ωB97M-V//ωB97X-D3(BJ) gives Ti(SH)<sub>3</sub> → Ti(SH)<sub>2</sub> + SH (gas phase) (remark: not checked against measurements) a bond dissociation energy at 0 K of 3.27 eV.
B2GP-PLYP-D3(BJ)//ωB97X-D3(BJ) gives the gas-phase dissociation BMe2(SMe) → BMe(SMe) + CH3 (remark: not checked against measurements) a bond dissociation energy at 0 K of 4.22 eV.